Computed values

1. Ti2Co3NiSiGe3 in P1, No. 1, uniaxial strain ε = -2% along [100]: LDA density of states N(E) averaged over approximately E_F ± 0.2 eV 0.765 states/eV per atom
2. ZnMoN2 in P6_3mc, No. 186: LDA density of states N(E) averaged over approximately E_F ± 0.2 eV 0.029 states/eV per atom